{"formula": "first transition state in the aqueous cleavage of the Si-Si bond of SiH(SiH3)(OH)-SiH3 (a cluster model of silicon) by HF2⁻ with NH4⁺", "case": "3 further explicit waters, etchant at 1 mol/L, its parts already together, associative path; at this point: Si-F forms and 2 H transfers", "xc": "B3LYP-D4/C-PCM", "Si-Si distance (bond to the leaving group) [Å]": 2.345, "magnitude of the imaginary frequency [cm-1]": 121, "Si-F distance (forming bond) [Å]": 2.248, "angle between the forming bond and the bond to the leaving group [degrees]": 79}
{"formula": "cyclo[CCCH2CH2CCHCH2CH2]* + O* → cyclo[CCCH2CH2CCCH2CH2]* + OH* on Ir(100)", "xc": "rev-vdW-DF2", "C-H distance in the transition state (breaking bond) [Å]": 1.27, "H-O distance in the transition state (forming bond) [Å]": 1.38, "magnitude of the transition state's imaginary frequency (rigid slab) [cm-1]": 1110, "net Bader charge on the adsorbate in the transition state [e]": -1.07, "zero-point correction to the forward barrier [eV]": -0.13}
{"formula": "TiO2-terminated (001) face of tetragonal SrTiO3, bare to begin with, after each of 7.4 O per nm² is replaced by 2 F", "case": "reaction O(surface) + F2(g) → 2 F(surface) + 1/2 O2(g), 1.21 nm² cell", "xc": "RPBE//r2SCAN+rVV10", "remark": "not checked against measurements; a rebuilt layer, which a real surface needn't reach; the slab may be too thin", "mean reaction energy (from zero up to this coverage) [eV]": -4.94}
{"formula": "ordered Hf0.5Zr0.5O2", "sg": "P21", "case": "lithium-on-zirconium substitution (Li_Zr), an ordered alloy", "xc": "hybrid DFT (HSE06)", "distance from the Li atom to its nearest neighbour, O (charge -3) [Å]": 2.01, "displacement of the Li atom from the lattice site (charge -3) [Å]": 0.31}
{"formula": "4H-SiC", "sg": "P63mc", "case": "P on C's site next to interstitial C, on the hexagonal site of C, net spin 1 μB at charge 0 and 0 μB at charge -1", "xc": "DD-r2SCAN", "mass-weighted displacement ΔQ between the charge states (0/-1) [amu^½ Å]": 0.97, "largest displacement of an atom between the charge states (0/-1) [Å]": 0.10}
{"formula": "reaction 5 Ni2Al3(s) + Ni(Me-amd)2(g) → 11 NiAl(s) + 4 AlN(s) + 7/2 C(s) + 9/2 CH4(g)", "case": "Me-amd: N,N'-dimethylacetamidinate", "xc": "r2SCAN+rVV10//rev-vdW-DF2", "remark": "this method missed its lab check, putting depositions too far uphill", "electronic reaction energy [eV]": -16.04, "reaction free energy with each gas at 1 bar (200 °C) [eV]": -18.08, "reaction free energy with each gas at 1 bar (300 °C) [eV]": -18.42, "reaction free energy with each gas at 1 bar (400 °C) [eV]": -18.74}
{"formula": "(101)-oriented alpha-cristobalite SiO2 with a silanol number of 4.9 OH/nm2 (all single silanols)", "case": "reaction O-H* + SiF4 → O-SiF3* + HF (first ligand exchange), 1.63 nm² cell", "xc": "transition-state theory on r2SCAN+rVV10", "remark": "this method missed its lab check on barriers", "log10 of the rate of crossing the barrier in s⁻¹ (from the gas at 1 Torr, per free site, 100 °C)": -5.3, "log10 of the rate of crossing the barrier in s⁻¹ (from the gas at 1 Torr, per free site, 200 °C)": -4.1, "log10 of the rate of crossing the barrier in s⁻¹ (from the gas at 1 Torr, per free site, 300 °C)": -3.3, "log10 of the rate of crossing the barrier in s⁻¹ (from the gas at 1 Torr, per free site, 400 °C)": -2.7, "log10 of the rate constant of crossing the barrier in s⁻¹ (from the adsorbed state, 100 °C)": 1.3, "log10 of the rate constant of crossing the barrier in s⁻¹ (from the adsorbed state, 200 °C)": 3.3}
{"formula": "unpassivated diamond (100) 2×1 with symmetric dimers", "case": "Cl atom (bonded to Mo, and to C of the surface) of intact adsorbed MoO2Cl2, coverage 0.99 per nm²", "xc": "PBEsol ΔSCF on r2SCAN+rVV10 geometries", "remark": "its lab check passed, but had no case like this; partly dissociated, with a bond stretched by over 18%", "core-level Cl 2p3/2 binding energy (from the vacuum level of the adsorbate-free surface, calibrated to one measured line) [eV]": 205.60}
{"formula": "the reaction SiF3CH3* → CH3* + SiF3* on Si-terminated HfSi(210) (axes b < c < a)", "xc": "harmonic transition-state theory on rev-vdW-DF2", "remark": "this method missed its lab check on barriers", "log10 of the forward rate constant in s⁻¹ (200 °C)": 2.0, "log10 of the forward rate constant in s⁻¹ (300 °C)": 3.6, "log10 of the forward rate constant in s⁻¹ (400 °C)": 4.8, "log10 of the backward rate constant in s⁻¹ (300 °C, per site at unit coverages)": 5.6, "log10 of the reaction probability per collision from the gas (300 °C)": -7.8}
{"formula": "gaseous ReF", "case": "name: rhenium monofluoride", "xc": "binary-encounter-Bethe (BEB) theory on G0W0 levels//ωB97X-D3(BJ)", "remark": "not checked against measurements; a ground state's spin is unsure", "total electron-impact ionization cross section at 8 eV [Å²]": 0.0965, "total electron-impact ionization cross section at 10 eV [Å²]": 0.509, "total electron-impact ionization cross section at 12 eV [Å²]": 1.30, "total electron-impact ionization cross section at 15 eV [Å²]": 2.41, "total electron-impact ionization cross section at 20 eV [Å²]": 4.07, "total electron-impact ionization cross section at 30 eV [Å²]": 6.03}
{"formula": "a single Pt adatom at an A step (with a square microfacet) of Mg(0001)", "xc": "DFT (PBEsol)", "remark": "the same calculation in r2SCAN+rVV10 missed its lab check on barriers; the adatom is metastable, as it's lower once it enters or rearranges the surface; it may sink or react before it hops", "hopping barrier on the upper terrace [eV]": 0.261, "hopping barrier along the step's foot [eV]": 0.868}
{"formula": "Ni(CH2CHCH2)2 adsorbed on Ni-terminated δ-Ni2Si(100) (axes b < a < c)", "xc": "rev-vdW-DF2", "remark": "this method missed its lab check on binding energies", "harmonic free energy of adsorption at 10 Pa (200 °C) [eV]": -1.68, "harmonic free energy of adsorption at 10 Pa (300 °C) [eV]": -1.40, "harmonic free energy of adsorption at 10 Pa (400 °C) [eV]": -1.11}
{"formula": "monoclinic HfO2", "case": "nitrogen-vacancy pair (N_O–Vac_O), on the O site with 3 Hf neighbours at a mean 2.08 Å and the O site with 3 Hf neighbours at a mean 2.08 Å, net spin 1 μB at charge +2 and 0 μB at charge +1, in a metastable form at charge +1", "xc": "DFT (r2SCAN)", "remark": "one charge is never the lowest (negative U); such energies were too low in their lab check", "vertical emission energy if radiative (electron capture at charge +2) [eV]": 2.33, "vertical photoionization energy (electron release from charge +1) [eV]": 4.51}
{"formula": "zinc-blende CdTe", "case": "molybdenum-on-cadmium substitution (Mo_Cd), net spin 3 μB at charge +1 and 4 μB at charge 0", "xc": "HSE06 + one-dimensional multiphonon theory", "remark": "from an extrapolated curve; other routes probably dominate; such values missed their lab check badly, and real capture can be far faster", "direct multiphonon capture cross-section at 300 K (electron capture at charge +1) [cm²]": 1.1e-20, "direct multiphonon capture cross-section at 150 K (electron capture at charge +1) [cm²]": 1.2e-21, "direct multiphonon capture cross-section at 450 K (electron capture at charge +1) [cm²]": 2.1e-20, "direct multiphonon capture coefficient at 300 K (electron capture at charge +1) [cm³/s]": 4.1e-13, "activation energy of the capture cross-section near 300 K (electron capture at charge +1) [eV]": 0.06}
{"formula": "amorphous InGaO_x (In/Ga = 1/2)", "case": "In atom (with a share of the trapped electrons; neighbours O at 2.12, 2.18, 2.20 and 2.26 Å; nearest metal In at 2.92 Å; 3.71 Å from the defect) at interstitial H (charge -1; as a hydroxyl; nearest metals In at 2.5 Å, In at 2.5 Å, In at 2.5 Å, Ga at 2.9 Å and Ga at 3.1 Å)", "xc": "DFT (r2SCAN)", "remark": "such values missed their lab check, which had only other elements; a learned potential made the glass; metals trap two of the electrons, and in HSE06 such forms are almost never as stable as charge +1; includes a lasting rearrangement of the glass", "quadrupole coupling C_Q of ¹¹⁵In [MHz]": -195, "field-gradient asymmetry η": 0.78}
{"formula": "diamond-cubic Ge", "sg": "Fd-3m", "case": "substitutional tellurium atom (Te_Ge), in its lowest form at each charge", "xc": "DD-r2SCAN", "isotropic principal value of the elastic dipole (positive if it expands the crystal) (charge +2, Fermi level at the valence band top) [eV]": 8.6}